Simulation summary

GGA-PBEsol predicts that cubic TiBaO₃ (+1% uniaxial strain along [110]) has an energy relative to the unstrained cell of 1.096 meV/atom and a uniaxial stress, positive in tension of 2.862 GPa.

GGA-PBEsol gives Mg₃S₂Se in P3m1 a static permittivity of 7.

PET-OMat-S (machine-learned potential) predicts that W₂Nb₂CN in P4mm has a bulk modulus of 282 GPa.

rigid-ion Morse (force field) gives NiCoO₂ in P2/m (+2.4% biaxial strain in the (100) plane, other dimensions held) (remark: doubtful) an energy relative to the unstrained cell of 13.20 meV/atom and a mean in-plane stress, positive in tension of 8.863 GPa.

GGA-PBE predicts that TiSi₂O₆ in C2 (+2% biaxial strain in the (100) plane, other dimensions held) has a computed smallest direct gap of 4.197 eV.

GGA-PBEsol gives a sheet of In₂SeS (-1.2% biaxial strain in its plane) (remark: without LO-TO splitting) a top optical phonon of 284 cm-1.

LDA (VWN) gives VBe₁₂ in I4/mmm a density of states within about 0.4 eV of the Fermi level of 0.239 states/eV per atom, a spin polarisation near the Fermi level of -0.53 % and a largest spin moment on one atom of 0.160 μB.

GFN1-xTB (tight binding) predicts that SnSi₅ in Imm2 (at 1.5 GPa) has a volume of 23 Å³/atom.

GFN1-xTB (tight binding) gives In₃PAs₂ in Imm2 a shear modulus (Hill average) of 17.28 GPa, a Young's modulus (Hill average) of 47.11 GPa, a Poisson's ratio (Hill average) of 0.363, a Vickers hardness (empirical estimate) of 2.609 GPa, a longitudinal speed of sound in a polycrystal of 3.905 km/s and a transverse speed of sound in a polycrystal of 1.808 km/s.

AM05 gives Nb in Fm-3m (remark: doubtful: the cell is unstable against strain in DFT) an elastic constant C11 of -26.35 GPa, an elastic constant C12 of 276.9 GPa and an elastic constant C44 of -63.31 GPa.

GGA-PBEsol gives γ-AlTi in P4/mmm a volume of 16 Å³/atom.

GGA-PBE predicts that AuFeV₆ in Pm3̄ (on the lattice of V6FeNi) has a density of states within about 0.2 eV of the Fermi level of 0.971 states/eV per atom.

TPSS gives BaZrAl8 in C2/m a computed band gap of 0.0 eV.

PBE+D3(BJ) predicts that a sheet of Bi₄S₃Te₃ (+1.6% biaxial strain in its plane) has an energy relative to the unstrained cell of 3.940 meV/atom and a mean in-plane stress, positive in tension of 1.252 N/m.

r²SCAN predicts that LiHgPO4 in Pnma (remark: doubtful: it includes the strain energy of another functional's geometry) has an energy of formation of -1.9 eV/atom.

GW (G0W0@PBE) gives Mg2SSe in P-4m2 (+0.8% uniaxial strain along [001]) a computed band gap of 4.3 eV.